Compound, Symmetry, Case, Theory, Remark, Result
Al₄NiCo₂Ir, R-3m, -, MACE-MPA-0 (machine-learned potential), -, shear modulus (Hill average) 89.45 GPa; Young's modulus (Hill average) 232.6 GPa; elastic constant C11 333.5 GPa; elastic constant C12 129.7 GPa; elastic constant C13 112.2 GPa; elastic constant C33 368.9 GPa
In₄AuNi₃Sr₄, Pm, -, DFT-LDA, doubtful: it includes the strain energy of another functional's geometry, energy of formation -0.30 eV per atom
CO2, Cmce, at 4 GPa, HSE06+D3(BJ), -, calculated smallest direct gap 9.419 eV
GaFe₂La, P6₃/mmc, FM ordering, HSE06 hybrid DFT, -, calculated band gap 0.00 eV
AlB₄N₅, I-4, uniaxial strain ε = +3% along [001], DD-r2SCANH, -, calculated band gap 5.84 eV
AlFeGe, I4mm, -, DFT (PBEsol), -, net moment 0.33 μB per atom
PbCd2Se2Te, P3m1, -, HSE06 hybrid DFT, -, calculated smallest direct gap 1.124 eV
Mg₄La₃Sr, I4/mmm, -, DFT (PBEsol), -, volume 31.0 Å³ per atom